Calculated properties

Compound	Symmetry	System	Theory	Remark	Result
WGe2	I4/mmm	Al substituting for Ge, 1 in 18	revTPSS	-	DOS near EF (about ±0.4 eV) 0.265 states/eV per atom
ordered Zr0.5Ti0.5N	R-3m, no. 166	neutral missing Zr atom (V_{Zr}), 32-atom cell	PBEsol	-	DOS near EF (about ±0.4 eV) 0.331 states/eV per atom
ordered MoAs1.5P0.5	Cm, no. 8	-	revPBE	-	DOS near EF (about ±0.4 eV) 0.346 states/eV per atom
TaWS4	P-6m2, no. 187	neutral missing S atom (V_{S}) (next to 3 Ta), 24-atom cell	r2SCAN	doubtful	DOS near EF (about ±0.4 eV) 0.227 states/eV per atom
SnGe	P3m1	Bi substituting for Ge (next to 4 Ge), 1 in 12	optB88-vdW	-	DOS near EF (about ±0.4 eV) 0.192 states/eV per atom
Rh	Fm-3m	neutral He interstitial, 27-atom cell	r2SCAN+rVV10	-	DOS near EF (about ±0.4 eV) 1.311 states/eV per atom
ordered PtGe0.5Si0.5	P21/m, no. 11	-	PBEsol	-	DOS near EF (about ±0.4 eV) 0.263 states/eV per atom
half-Heusler MgCuSb	F-43m	Hg substituting for Cu, 1 in 8	rev-vdW-DF2	-	DOS near EF (about ±0.4 eV) 0.173 states/eV per atom
WGeSi	Cmcm, no. 63	substitutional Sn impurity at the Si site (Sn_{Si}), 1 in 12	r2SCAN	-	DOS near EF (about ±0.4 eV) 0.174 states/eV per atom
HfZr3CN3	Amm2	-	PBE	-	DOS near EF (about ±0.4 eV) 0.272 states/eV per atom
ZrTi3NbN5	I4mm, no. 107	-	rev-vdW-DF2	-	DOS near EF (about ±0.4 eV) 0.414 states/eV per atom
BaAl4	I4/mmm, no. 139	substitutional Si impurity at the Al site (Si_{Al}) (4-fold site), 3.12% Si	vdW-DF-cx	-	DOS near EF (about ±0.4 eV) 0.290 states/eV per atom
ZrSi2	Cmcm, no. 63	-	LDA	-	DOS near EF (about ±0.4 eV) 0.261 states/eV per atom
CoRu3	Pm-3m, no. 221	-	PBE	-	DOS near EF (about ±0.4 eV) 1.186 states/eV per atom; direction-averaged Drude plasma frequency 8.201 eV; mean ρ0 × λ over crystal directions 4.702 10⁻¹⁶ Ω m²; mixing energy relative to Co and Ru in the Fm-3m structure 61.02 meV atom⁻¹
cubic TaC	-	neutral missing C atom (V_{C}), 32-atom cell	PBEsol	-	DOS near EF (about ±0.4 eV) 0.324 states/eV per atom
MoAl5	P6322, no. 182	substitutional Zn impurity at the Al site (Zn_{Al}) (site 1 of 3), 1 in 30	LDA	-	DOS near EF (about ±0.4 eV) 0.202 states/eV per atom